First-principles data

We ran PBEsol+D3(BJ) on CuSbSe2 in Pnma (same cell size and shape as CuSbS2) and found that its theoretical minimum direct energy gap is 0.994 eV.
When Ga7P2Bi2Sb3 in R3m is calculated with HSE06, the ΔE_f is -0.18 eV/atom.